## Nb1 P1 Rh1 (No. 62)
r2SCAN meta-GGA results
colour CIELAB (L*): 77
colour CIELAB (a*): 1
colour CIELAB (b*): 1
colour CIELAB (C*): 2